[r²SCAN + spin-orbit coupling] Fe3Zn4 [P63/m]: orbital moment of Fe for c-axis magnetisation = 0.053 Bohr magnetons, m_orb(Fe) for M ∥ a = 0.054 Bohr magnetons
[r²SCAN + spin-orbit coupling] CoMnTi [Imma]: m_orb(Ti) for M ∥ a = -0.020 Bohr magnetons, m_orb(Mn) for M ∥ a = 0.010 Bohr magnetons, μ_orb of Ti (spins ∥ b) = -0.025 Bohr magnetons, μ_orb of Mn (spins ∥ b) = 0.011 Bohr magnetons
[r²SCAN + spin-orbit coupling] CFe3 [R-3c]: orbital moment of Fe for c-axis magnetisation = 0.054 Bohr magnetons, orbital moment of C for c-axis magnetisation = -0.002 Bohr magnetons, m_orb(Fe) for M ∥ a = 0.052 Bohr magnetons, m_orb(C) for M ∥ a = -0.003 Bohr magnetons
[r²SCAN + spin-orbit coupling] CrH4Li [I41/amd]: orbital moment of Cr for c-axis magnetisation = -0.008 Bohr magnetons, m_orb(Cr) for M ∥ a = -0.011 Bohr magnetons
[r²SCAN + spin-orbit coupling] Br6MnPbSr [P-31c]: orbital moment of Mn for c-axis magnetisation = 0.013 Bohr magnetons, m_orb(Mn) for M ∥ [1 −1 0] = 0.013 Bohr magnetons
[r²SCAN + spin-orbit coupling] Fe2Ni3Ir2 [C2/m]: Fe orbital magnetic moment (spin quantization axis along [0.19 0 1]) = 0.088 Bohr magnetons, Ir orbital magnetic moment (spin quantization axis along [0.19 0 1]) = -0.015 Bohr magnetons, μ_orb of Fe (spins ∥ b) = 0.082 Bohr magnetons, μ_orb of Ir (spins ∥ b) = 0.017 Bohr magnetons
[r²SCAN + spin-orbit coupling] MoMnB2 [Amm2]: m_orb(Mn) for M ∥ a = 0.031 Bohr magnetons, orbital moment of Mn for c-axis magnetisation = 0.022 Bohr magnetons
[r²SCAN + spin-orbit coupling] FeNbRuZn [I-4m2]: orbital moment of Fe for c-axis magnetisation = 0.061 Bohr magnetons, orbital moment of Ru for c-axis magnetisation = 0.004 Bohr magnetons, m_orb(Fe) for M ∥ a = 0.076 Bohr magnetons
[r²SCAN + spin-orbit coupling] PdS4V2 [P-1]: Pd orbital magnetic moment (spin quantization axis along [0.86 1 −0.83]) = -0.004 Bohr magnetons, V orbital magnetic moment (spin quantization axis along [0.86 1 −0.83]) = -0.015 Bohr magnetons
[r²SCAN + spin-orbit coupling] Cl6MnPbRb2 [Fm-3m]: m_orb(Mn) for M ∥ [1 1 −1] = 0.007 Bohr magnetons, m_orb(Mn) for M ∥ [1 −1 0] = 0.007 Bohr magnetons
[r²SCAN + spin-orbit coupling] BCoFe [Fmmm]: m_orb(Fe) for M ∥ a = 0.037 Bohr magnetons, m_orb(B) for M ∥ a = -0.002 Bohr magnetons, orbital moment of Fe for c-axis magnetisation = 0.045 Bohr magnetons, orbital moment of B for c-axis magnetisation = -0.001 Bohr magnetons
[r²SCAN + spin-orbit coupling] Cr2RuRh [Cm]: Ru orbital magnetic moment (spin quantization axis along [−0.81 0 1]) = 0.012 Bohr magnetons, Rh orbital magnetic moment (spin quantization axis along [−0.81 0 1]) = -0.005 Bohr magnetons
[r²SCAN + spin-orbit coupling] WFeNiIr [I-4m2]: orbital moment of W for c-axis magnetisation = 0.041 Bohr magnetons, orbital moment of Ni for c-axis magnetisation = -0.015 Bohr magnetons, m_orb(W) for M ∥ a = 0.006 Bohr magnetons
[r²SCAN + spin-orbit coupling] CoFeP [Pnma]: orbital moment of Fe for c-axis magnetisation = 0.042 Bohr magnetons, μ_orb of Fe (spins ∥ b) = 0.039 Bohr magnetons
[r²SCAN + spin-orbit coupling] Mn2RhTe6 [P-31m]: orbital moment of Mn for c-axis magnetisation = 0.062 Bohr magnetons, orbital moment of Te for c-axis magnetisation = 0.030 Bohr magnetons, m_orb(Te) for M ∥ [1 −1 0] = 0.026 Bohr magnetons
[r²SCAN + spin-orbit coupling] FeRbS3Zr [Cmcm]: m_orb(Fe) for M ∥ a = 0.073 Bohr magnetons, m_orb(Zr) for M ∥ a = -0.010 Bohr magnetons
[r²SCAN + spin-orbit coupling] H6K2LiMn [P-3m1]: orbital moment of Mn for c-axis magnetisation = -0.008 Bohr magnetons, m_orb(Mn) for M ∥ a = 0.016 Bohr magnetons
[r²SCAN + spin-orbit coupling] CoIr6Rh [P4/mmm]: m_orb(Co) for M ∥ a = 0.067 Bohr magnetons, m_orb(Rh) for M ∥ a = -0.018 Bohr magnetons, orbital moment of Co for c-axis magnetisation = 0.057 Bohr magnetons, orbital moment of Rh for c-axis magnetisation = 0.009 Bohr magnetons
[r²SCAN + spin-orbit coupling] Co5Ni6Rh [Cmmm]: orbital moment of Rh for c-axis magnetisation = 0.070 Bohr magnetons
[r²SCAN + spin-orbit coupling] FFeO4S [C2/c]: μ_orb of Fe (spins ∥ b) = 0.014 Bohr magnetons, Fe orbital magnetic moment (spin quantization axis along [−0.58 0 1]) = 0.013 Bohr magnetons
[r²SCAN + spin-orbit coupling] Cr2Mn7Zr3 [R-3m]: orbital moment of Cr for c-axis magnetisation = -0.018 Bohr magnetons, m_orb(Cr) for M ∥ a = -0.017 Bohr magnetons
[r²SCAN + spin-orbit coupling] AlFeMnMoV [R3m]: m_orb(Mn) for M ∥ a = 0.020 Bohr magnetons, m_orb(Fe) for M ∥ a = 0.055 Bohr magnetons
[r²SCAN + spin-orbit coupling] FeNi2Ti3 [P4/mmm]: orbital moment of Fe for c-axis magnetisation = 0.020 Bohr magnetons, m_orb(Fe) for M ∥ a = 0.020 Bohr magnetons
[r²SCAN + spin-orbit coupling] FeMgY [Cmcm]: m_orb(Y) for M ∥ a = -0.009 Bohr magnetons, m_orb(Fe) for M ∥ a = 0.051 Bohr magnetons, orbital moment of Y for c-axis magnetisation = -0.011 Bohr magnetons, orbital moment of Fe for c-axis magnetisation = 0.052 Bohr magnetons
[r²SCAN + spin-orbit coupling] Cr2Ga3Zn9 [P-3m1]: orbital moment of Cr for c-axis magnetisation = -0.026 Bohr magnetons, m_orb(Cr) for M ∥ a = -0.017 Bohr magnetons
[r²SCAN + spin-orbit coupling] MnNi5Sb [P4/mmm]: orbital moment of Mn for c-axis magnetisation = 0.015 Bohr magnetons, orbital moment of Sb for c-axis magnetisation = 0.005 Bohr magnetons, m_orb(Mn) for M ∥ a = 0.012 Bohr magnetons, m_orb(Sb) for M ∥ a = 0.002 Bohr magnetons
[r²SCAN + spin-orbit coupling] C30H36Cl4Mn2N6 [P-1]: Mn orbital magnetic moment (spin quantization axis along [0.03 1 0.30]) = 0.004 Bohr magnetons, Mn orbital magnetic moment (spin quantization axis along [1 −0.35 −0.09]) = 0.003 Bohr magnetons
[r²SCAN + spin-orbit coupling] AlCrRh6 [P4/mmm]: orbital moment of Cr for c-axis magnetisation = 0.011 Bohr magnetons, m_orb(Cr) for M ∥ a = 0.017 Bohr magnetons
[r²SCAN + spin-orbit coupling] Al3Mn2 [I4/mmm]: orbital moment of Mn for c-axis magnetisation = 0.018 Bohr magnetons, m_orb(Mn) for M ∥ a = 0.014 Bohr magnetons
[r²SCAN + spin-orbit coupling] HfFe6Sn6 [P6/mmm]: m_orb(Fe) for M ∥ a = 0.086 Bohr magnetons
[r²SCAN + spin-orbit coupling] lepidocrocite (FeO2H) [Cmcm]: m_orb(Fe) for M ∥ a = 0.017 Bohr magnetons, m_orb(Fe) for M ∥ [0 3 −2] = 0.017 Bohr magnetons
[r²SCAN + spin-orbit coupling] Mn2Pd3 [I4/mmm]: orbital moment of Mn for c-axis magnetisation = 0.013 Bohr magnetons, m_orb(Mn) for M ∥ [110] = 0.013 Bohr magnetons